Calculated properties

ThAu<sub>2</sub> in P6/mmm; r²SCAN; closest Au–Au contact distance 2.76 Å; distance between the nearest thorium and gold atoms 3.25 Å
CoPdPt<sub>2</sub>O<sub>6</sub> in Cmmm; r2SCAN+U; distance between the nearest palladium and oxygen atoms 1.97 Å; distance between the nearest platinum and oxygen atoms 2.01 Å; distance between the nearest cobalt and oxygen atoms 2.16 Å
NiIr<sub>3</sub> in Cmmm; r²SCAN; closest Ir–Ir contact distance 2.67 Å; distance between the nearest nickel and iridium atoms 2.67 Å
C<sub>16</sub>H<sub>8</sub>Cl<sub>2</sub>N<sub>2</sub>O<sub>2</sub>S<sub>2</sub> in P-1; r2SCAN+rVV10; distance between the nearest carbon and sulfur atoms 1.75 Å